Crystal & Symmetry & System & Method & Remark & Result \\
\hline
ScYPtGa & Amm2 & - & LDA & - & volume 19.8 Å^3/atom \\
PdGeTe & F-43m & - & AM05 & - & compression modulus 89 GPa \\
Cd5S2SeTe2 & I-4m2 & - & HSE06 & - & calculated energy gap 1.30 eV \\
WRe2S5Te & P3m1 & - & rVV10 & - & density of states within about 0.2 eV of the Fermi energy 0.526 states/eV per atom; spin polarization P close to the Fermi level 16.78 %; isotropic shear modulus μ (Hill approximation) 23.44 GPa; VRH Young's modulus 61.08 GPa; elastic constant C11 134.2 GPa; elastic constant C12 56.72 GPa \\
ZrInZn2 & P4/mmm & - & r²SCAN & - & formation energy from the elements -0.36 eV atom⁻¹ \\
Sr2H2O2ClBr & P3m1 & - & AM05 & - & calculated min. direct gap 4.537 eV \\
ordered Mg0.2Cd0.8O & I4/m & - & HSE06 & - & volume 12.4 Å^3/atom \\
MgAg2SnTe4 & I-42m & - & PBEsol & - & formation energy from the elements -0.26 eV atom⁻¹ \\
W2MnCr3 & Amm2 & - & AM05 & - & calculated energy gap 0.00 eV \\
In3GaP2Sb2 & R3m & +2.4% biaxial strain in the (0001) plane & r²SCAN & without LO-TO splitting & highest phonon wavenumber at q = 0 (without LO–TO splitting) 335 1/cm \\
Ag2Pd3Zn & P4/mmm & - & N12 & - & volume 15.2 Å^3/atom \\
MgHgBe2Te4 & P3m1 & keeping the CdHgBe2Te4 lattice & PET-MAD-S 1.6 (machine-learned potential) & - & lowest zone-centre optic mode frequency (negative when imaginary) 24.18 1/cm \\
TaNb3RuN5 & P3m1 & - & TM & - & volume 10.8 Å^3/atom \\
TiNiGe & Pnma & +1.5% biaxial strain in the (001) plane & PET-OMat-S+D3(BJ) (machine-learned potential) & - & volume 13.7 Å^3/atom \\
Y3PS2 & P-3m1 & - & r²SCAN+D3(BJ) & - & density of states within about 0.4 eV of the Fermi energy 0.359 states/eV per atom \\
aluminum monoxycarbide (Al2CO) & R-3m & - & HSE06 & - & calculated energy gap 1.76 eV \\
ordered Mg0.25Zn0.75S & Pmm2 & - & TM & doubtful: it includes the strain energy of another functional's geometry & formation energy from the elements -0.94 eV atom⁻¹ \\
ScAuO3 & Cmmm & - & r²SCAN & - & average electron effective mass 3.92 m0 \\
Li3RhO4 & Cmmm & - & PBEsol & not the ground state & longitudinal wave velocity of the polycrystalline aggregate 6.281 km s⁻¹; transverse sound velocity v_t of the polycrystalline aggregate 3.578 km s⁻¹; Debye characteristic temperature from elastic data 575.4 K \\
Zn5SeTe4 & I-4 & - & PET-OMAD-S (machine-learned potential) & - & compression modulus 50 GPa \\
Sr3SnSe4 & Cmmm & - & r²SCAN & - & compression modulus 47 GPa \\
SrCu2SiAs & I4mm & - & r²SCAN & - & density of states within about 0.2 eV of the Fermi energy 0.227 states/eV per atom; direction-averaged Drude plasma frequency 4.511 eV; basal-plane Drude plasma energy ħω_p 4.763 eV; ħω_p,c 3.959 eV; (ρλ)_avg over directions 18.98 10⁻¹⁶ Ω m²; ab-plane ρ × λ 17.62 10⁻¹⁶ Ω m² \\
BeGa2Te3Se & P1 & - & B3LYP+SOC & - & isotropic shear modulus μ (Hill approximation) 24.46 GPa; VRH Young's modulus 59.52 GPa; max. Γ phonon freq. (computed cell) 432.6 1/cm; Poisson's ratio (Hill) 0.217; longitudinal wave velocity of the polycrystalline aggregate 3.673 km s⁻¹; transverse sound velocity v_t of the polycrystalline aggregate 2.209 km s⁻¹ \\
Y2TaVO8 & I-4m2 & - & PBEsol & - & volume 13.8 Å^3/atom \\